r²SCAN+rVV10 run on Yb4Sb2O in I4/mmm, #139 finished: cell volume per atom = 24 Å^3/atom
HSE06+D3 run on CuOCl in Pmmn, #59 finished: theoretical band-gap energy = 1.6 eV
r2SCAN meta-GGA run on LaPoI in P2_1/c, #14 finished: theoretical band-gap energy = 1.9 eV
VASP (RPBE) run on Pt/Ru(0001), 200 °C finished: d-band center ε_d = -2.45 eV, lowest second-layer exchange energy = 0.61 eV, C–O stretching frequency of atop CO = 2078 1/cm, T_des = 318 K